DFT results

amorphous InGaZnO4, Ga atom (neighbours O at 1.78, 1.85 and 1.87 Å; nearest metal Zn at 2.81 Å; 1.7 Å from the defect) with the most spin in its sphere at an O vacancy (charge +1; the missing O was bonded to 2 In, 1 Ga and 1 Zn; nearest metals Ga at 1.7 Å, In at 2.4 Å, Zn at 2.6 Å, In at 2.8 Å and Zn at 3.2 Å) | LAK on r2SCAN geometries (remark: not checked against measurements; a learned potential made the glass; the isotropic part lacks core polarization; this form is never the stable one in HSE06) | isotropic hyperfine coupling a_iso of gallium-69 1661 MHz | gallium-69 principal hyperfine value of least magnitude 1593 MHz | intermediate-magnitude principal value of the ⁶⁹Ga hyperfine tensor 1595 MHz | largest-magnitude principal component of the gallium-69 hyperfine interaction 1795 MHz
amorphous Ga2O3, Ga atom (neighbours O at 1.88, 1.90, 1.95 and 2.08 Å; H at 1.59 Å; nearest metal Ga at 2.94 Å; 1.59 Å from the defect) at an O vacancy holding one H (charge 0; as H on metal; the missing O was bonded to 3 Ga; nearest metals Ga at 1.7 Å, Ga at 1.9 Å, Ga at 2.1 Å, Ga at 2.8 Å and Ga at 3.1 Å) | HSE06 on r2SCAN geometries (remark: not checked against measurements; a learned potential made the glass; this method's Ga and In couplings were 30 to 70% too small in two measured radicals; the isotropic part lacks core polarization; this form is never the stable one in HSE06) | isotropic hyperfine coupling a_iso of gallium-69 160 MHz | gallium-69 principal hyperfine value of least magnitude 153 MHz | intermediate-magnitude principal value of the ⁶⁹Ga hyperfine tensor 154 MHz | largest-magnitude principal component of the gallium-69 hyperfine interaction 171 MHz
amorphous 1:4:1 indium-gallium-zinc oxide, Ga atom (neighbours O at 1.90, 1.92, 1.94 and 2.07 Å; nearest metal Ga at 2.84 Å; 1.86 Å from the defect) with the most spin in its sphere at an O vacancy (charge +1; the missing O was bonded to 3 In and 1 Ga; nearest metals Ga at 1.9 Å, In at 2.3 Å, In at 2.6 Å, In at 2.6 Å and Ga at 3.2 Å) | r2SCAN (remark: not checked against measurements; a learned potential made the glass; this method's Ga and In couplings were 30 to 70% too small in two measured radicals; the isotropic part lacks core polarization; this form is never the stable one in HSE06) | isotropic hyperfine coupling a_iso of gallium-69 1402 MHz | gallium-69 principal hyperfine value of least magnitude 1362 MHz | intermediate-magnitude principal value of the ⁶⁹Ga hyperfine tensor 1364 MHz | largest-magnitude principal component of the gallium-69 hyperfine interaction 1481 MHz
amorphous 1:3:2 indium-gallium-zinc oxide, Ga atom (neighbours O at 1.84, 1.84 and 1.89 Å; H at 1.97 Å; nearest metal Ga at 2.85 Å; 1.79 Å from the defect) at an O vacancy holding one H (charge 0; as H on metal; the missing O was bonded to 3 Ga; nearest metals Ga at 1.8 Å, Ga at 1.8 Å, Ga at 2.0 Å, Ga at 3.5 Å and Zn at 3.5 Å) | r2SCAN (remark: not checked against measurements; a learned potential made the glass; it may ionize in a larger cell; this method's Ga and In couplings were 30 to 70% too small in two measured radicals; the isotropic part lacks core polarization; this form is never the stable one in HSE06) | isotropic hyperfine coupling a_iso of gallium-69 653 MHz | gallium-69 principal hyperfine value of least magnitude 621 MHz | intermediate-magnitude principal value of the ⁶⁹Ga hyperfine tensor 627 MHz | largest-magnitude principal component of the gallium-69 hyperfine interaction 711 MHz